rhombohedral Fr$_2$BaPbF$_6$ [R3] by PET-MAD-S 1.6 (machine-learned potential) -> G$_H$ 7.56 GPa, Hill Young's modulus E$_H$ 21.18 GPa, highest phonon frequency at q = 0 for the cell used in the calculation 415.3 cm^-1, Poisson's ratio (Hill) 0.402, isotropic aggregate V$_P$ 2.722 km/s, polycrystalline transverse sound velocity 1.104 km/s
tetragonal WPtCd [P4/nmm], +3% biaxial strain in the (001) plane by r2SCAN -> V/N 17.4 Å^3/atom
CaLa2In [P4/mmm] by LDA -> density of states within about 0.2 eV of the Fermi energy 1.411 states/eV per atom, average Fermi velocity 2.545 10⁵ m/s
tetragonal Be$_2$CdHgSe$_4$ [I-4] by LDA -> calculated minimum vertical band gap 1.155 eV
orthorhombic OsTeSe [Pmn2$_1$], on the lattice of FeTeSe by HSE06 -> calculated bandgap energy 1.28 eV
Ti2SnC [R3m] by LDA -> density of states within about 0.2 eV of the Fermi energy 0.431 states/eV per atom, average Fermi velocity 4.560 10⁵ m/s
trigonal CsYHgBr$_6$ [P312], at 2 GPa by GW (G0W0@PBE) -> calculated minimum vertical band gap 3.559 eV
tetragonal MgSc$_2$Pd$_3$ [P4/mmm], at 5 GPa by AM05 -> V/N 16.2 Å^3/atom
monoclinic YScGe$_2$O$_7$ [C2] by r2SCAN+D3(BJ)-ATM -> E$_f$ -2.84 eV per atom
MoPt2-type VPt2 [Immm] by TM -> density of states within about 0.2 eV of the Fermi energy 0.664 states/eV per atom, average Fermi velocity 4.776 10⁵ m/s, direction-averaged Drude plasma frequency 5.756 eV, ⟨ρλ⟩ (orientational average) 8.321 10⁻¹⁶ Ω m²
cubic Mg$_3$HgSe$_4$ [P-43m] by r2SCAN -> V/N 27.0 Å^3/atom
tetragonal Sr$_3$MgIn$_2$ [P4/mmm] by PET-OMat-S (machine-learned potential) -> C$_{44}$ 25.38 GPa, Poisson's ratio (Hill) 0.220, isotropic aggregate V$_P$ 3.472 km/s, polycrystalline transverse sound velocity 2.080 km/s, elastic Debye temperature θ$_D$ 210.0 K
orthorhombic BaAg$_2$SnTe$_4$ [I222] by PBEsol -> V/N 32.4 Å^3/atom
monoclinic BePb$_2$SnTe$_4$ [P2/m] by HSE06 -> density of states within about 0.2 eV of the Fermi energy 0.032 states/eV per atom
orthorhombic Mo$_2$AsP [Imm2] by BLYP -> density of states within about 0.2 eV of the Fermi energy 0.766 states/eV per atom, average Fermi velocity 3.038 10⁵ m/s
tetragonal KZn2AlO4 [I-42m] by r2SCAN+D4 -> E$_f$ -2.16 eV per atom